Computed values

We ran LDA on a two-dimensional (2D) nanosheet of 1T-HfS2 (#164) (1L) and found that its cleavage energy is 0.20 J/m². When ordered In0.5Ga0.5N (#156) is calculated with PBEsol, the lattice constant a is 3.351 Å and the lattice constant c is 10.99 Å. When In5GaP5Sb (P3m1) is calculated with optB88-vdW (remark: doubtful: it includes the strain energy of another functional's geometry), the energy of formation is -0.18 eV per atom. We ran PBE on the (11-20) face of In2CS (#160) (5.8 Å thick layer) and found that its electron affinity is 4.36 eV. We ran PBE on the (11-20) surface of Ge2Si3C3Sn2 (R3m) (7.3 Å film) and found that its surface energy is 0.78 J/m². We ran SCAN on a substitutional Au impurity at the Pd site in cobalt platinum palladium silicide (Co2PtPdSi2) (#115) (1 out of 4) (remark: doubtful: it includes the strain energy of another functional's geometry) and found that its substitution energy is 0.80 eV. We ran HSE06 on ZnSnSb2 (I-42d) and found that its calculated band gap is 0.31 eV. In experiments on it, the band gap is 0.4 eV (chalcopyrite, 298 K). When a substitutional Pb impurity at the Ag site in lanthanum silver copper silicide (La2AgCuSi2) (#187) (1 out of 4) is calculated with PBEsol, the lattice constant a is 4.264 Å, the lattice constant c is 8.477 Å, the mean distance from the doped site to its 3 nearest neighbours is 2.617 Å and the change in volume per atom is 1.913 %. When a substitutional P impurity at the C site (next to 1 Si and 3 Ta) in TaSiC2 (#156) (1 out of 16) is calculated with optB88-vdW, the density of states within about 0.4 eV of the Fermi level is 0.272 states/eV per atom. When Nb2SeS3Br4 (#8) is calculated with PBE+D3(BJ), the volume is 24.1 Å³ per atom. When a substitutional Ga impurity at the In site (next to 3 As and 1 Sb) in CuPt-ordered InAs0.5Sb0.5 (#160) (1 out of 14) is calculated with PBE (remark: doubtful: it includes the strain energy of another functional's geometry), the substitution energy is 0.05 eV. We ran r2SCAN on In substituting for Mg in MgZnO2 (P3m1) (1 in 9) and found that its calculated widest gap near the Fermi level is 1.876 eV and its calculated gap between filled and empty levels is 0.000 eV. In experiments on Mg0.5Zn0.5O (alloy), the band gap is 4.5 eV (film, metastable solid solution). We ran PBEsol on intermetallic WAu3 (#225) and found that its volume is 16.8 Å³ per atom. We ran LDA on the (010) face of vanadium niobium sulfide (VNbS4) (#65) (16.6 Å thick layer) and found that its work function is 5.62 eV. When the (110) surface of vacancy-ordered double perovskite Cs2SnCl6 (Fm-3m) (3.7 Å film) is calculated with PBEsol, the ionization potential is 7.01 eV. When NbVP2 (Imm2) is calculated with PET-MAD-S 1.6 (machine-learned potential), the shear modulus (Hill average) is 112.8 GPa and the Young's modulus (Hill average) is 278.1 GPa.